DFT results

| crystal | space group | system | functional | remark | ⁹¹Zr dipolar hyperfine term T (A∥ = a_iso + 2T) [MHz] |
|---|---|---|---|---|---|
| ordered Hf0.5Zr0.5O2 | No. 7 | Ta_{Hf}–Al_{Hf}, polar orthorhombic phase, Hf and Zr in alternate (001) planes, charge +1, spin 1/2, about C1 symmetry, nucleus: Zr with 7 O at 2.01 to 2.37 Å, 2.37 Å from the atom with the most spin | PBEsol on HSE06 geometries | the isotropic part lacks core polarization | -0.61 |